Crystal & Symmetry & Case & Method & Remark & E$_{f}$ [eV] \\
\hline
Ti8AlC4 & C2/m & neutral Al-on-C antisite, 26-atom cell, from the pure elements & r²SCAN & - & 5.6 \\
MgCdHgS$_{3}$ & Cm & neutral cadmium on the magnesium site (site 2 of 2), 24-atom cell, from the pure elements & GGA-PBEsol & - & 1.6 \\
LaCoC & P4$_{2}$/mmc & neutral interstitial carbon, 24-atom cell, from the pure elements & HSE & doubtful: it includes the strain energy of another functional's geometry & 0.3 \\
Ba$_{2}$Pd$_{4}$AuSb$_{3}$ & P-4m2 & neutral palladium vacancy (site 2 of 3), 30-atom cell, from the pure elements & vdW-DF2 & doubtful: it includes the strain energy of another functional's geometry & 0.4 \\